According to PBEsol ΔSCF on r2SCAN+rVV10 geometries, an N atom (bonded to 2 C and W, and to Ta of the surface; one of 2 alike) of intact adsorbed W(NtBu)2(NMe2)2 on distorted cubic TaN(100) without adsorbates (adsorbed at a surface density of 0.65 × 10¹⁴ per cm²) (remark: its lab check passed, but had no case like this; the thin slab distorts; the surface is metastable, as it has a lower form; the slab is probably too thin, so it may be 0.4 eV off; at best metastable, as a reacted form is lower; a bond of the surface opens) has a N 1s BE (vs. E_F, one-point calibration to experiment) of 399.13 eV and a ΔBE(N 1s) vs. the substrate peak of 0.49 eV.

At the BEEF-vdW on rescaled rev-vdW-DF2 geometries level, interstitial phosphorus just below the molybdenum (100) surface (1.3 P nm⁻², minimum-energy site for 2.15 Å ≤ depth ≤ 4.3 Å) (remark: the same calculation in rev-vdW-DF2 missed its lab check on pure metals) shows a P absorption energy E_abs referenced to gas-phase PH3 − 3/2 H2 (negative values are exothermic) of 3.04 eV and a relative energy (on-surface phosphorus taken as zero) of 6.28 eV.

At the r2SCAN level, a Ga atom (bonded to 4 O; 2.66 Å from the defect) at interstitial H (charge +1; as a hydroxyl; nearest metals Ga at 2.3 Å, Ga at 2.5 Å, Ga at 2.5 Å, Ga at 2.7 Å and Zn at 2.8 Å) in amorphous GaZnO_x (Ga/Zn = 2/1) (remark: not checked against measurements; a learned potential made the glass; includes a lasting rearrangement of the glass; without the cell's charged background, about 0.2 eV higher per unit of positive charge; with the core hole its sign may differ) shows an initial-state Ga 1s core-level binding energy shift relative to the Ga average in the defect-free film of 0.06 eV and a ΔE_B(Ga 1s, initial state) with respect to the same site in the defect-free cell of -0.07 eV.

According to r2SCAN molecular dynamics, one impact of a neutral 35 eV Ar atom on one-layer-thick 2D WSe2 (perpendicular impact 0.1 Å from the topmost atom (Se), trajectory 0.10 Å from Se at the top and 1.81 Å from W at −1.7 Å relative to the top, substrate T = 0 K, at the time of greatest force on the projectile) (remark: one trajectory, not a mean) has a projectile force F_proj of 72.4 eV/Å, a r_NN(projectile–Se) of 1.46 Å, a projectile position along the inward surface normal, with the highest host atom as zero of -1.33 Å and an instantaneous projectile kinetic energy of 6.15 eV.